RPBE//rev-vdW-DF2 run on reaction Ru(cymene)(tmm)* → Ru(CH2C(CH)CH2)(cymene)* + H* on Ru(0001) precovered with 5.0 H per nm², 1.59 nm² cell, cymene: p-cymene, tmm: trimethylenemethane (remark: the search may have missed a lower arrangement of the layer; any barrier to entering the layer is left out) finished: apparent activation energy relative to the gas-phase reactant = 1.23 eV
r2SCAN+rVV10 run on free-standing monolayer PdS2 (pentagonal) (remark: such values missed their lab check) finished: absolute VBM energy (vacuum level = 0) = -5.75 eV
HISS run on sapphire (Al₂O₃), Ru_Al defect, net magnetization 1 μB (q = -4), 0 μB (q = -5) (remark: one charge is never the lowest (negative U); an unsure charge correction; such values missed their lab check) finished: reorganization energy in charge state -4, from the optimized geometry of charge state -5 = 1.36 eV, electron–phonon coupling strength (Huang–Rhys factor) in charge state -4, from the geometry of charge state -5 = 25, ħΩ (charge -4, -4/-5 configuration coordinate) = 46 meV, reorganization energy in charge state -5, from the optimized geometry of charge state -4 = 1.39 eV, electron–phonon coupling strength (Huang–Rhys factor) in charge state -5, from the geometry of charge state -4 = 25, ħΩ (charge -5, -4/-5 configuration coordinate) = 48 meV
ωB97M-V//ωB97X-D3(BJ) run on gaseous TiCl2(OAc), name: (acetato)dichlorotitanium (remark: not checked against measurements) finished: adiabatic electron affinity (AEA) = 1.49 eV